First-principles data

Within PBEsol, ordered SrS$_{0.5}$Se$_{0.5}$ (P4/mmm) is found to have a lowest optical phonon at the zone centre (negative if imaginary) of 74.06 cm⁻¹, a mean electronic relative permittivity of 5.119, a mean lattice thermal conductivity at 300 K of 8.075 W/(m K), a lattice thermal conductivity across the c axis at 300 K of 8.269 W/(m K), a lattice thermal conductivity along the c axis at 300 K of 7.688 W/(m K) and a mean lattice thermal conductivity at 300 K with a single isotope of each element of 8.240 W/(m K). SrGaBS4 (P4/nbm) was studied in MACE-MPA-0 (machine-learned potential), where its lowest optical phonon at the zone centre (negative if imaginary) equals 52.20 cm⁻¹. Within optB88-vdW, Zr$_3$Ru (Immm) is found to have a lowest optical phonon at the zone centre (negative if imaginary) of 109.6 cm⁻¹. BaAuZn3 (I4mm) was studied in HSE06 (remark: doubtful: it relaxed to a cell whose proportions differ from the given one's by over 8%), where its lowest optical phonon at the zone centre (negative if imaginary) equals 49.90 cm⁻¹. ordered Mg$_{0.2}$Cd$_{0.8}$S (R3m) (biaxial ε$_∥$ = -2.4%, (11$\bar{2}$0) plane) was studied in r2SCAN, where its lowest optical phonon at the zone centre (negative if imaginary) equals 28.53 cm⁻¹. Within PBEsol, Fr$_5$CuO$_2$Se (P4/mmm) is found to have a lowest optical phonon at the zone centre (negative if imaginary) of 17.88 cm⁻¹. Bi$_2$Ti$_4$O$_{11}$ (C2/m) (biaxial ε$_∥$ = +1%, (001) plane) was studied in PET-OMat-S (machine-learned potential), where its lowest optical phonon at the zone centre (negative if imaginary) equals -31.49 cm⁻¹. Within PBEsol, Ti4Zn (I4/mmm) (-2.4% biaxial strain in the (100) plane) is found to have a lowest optical phonon at the zone centre (negative if imaginary) of 105.7 cm⁻¹.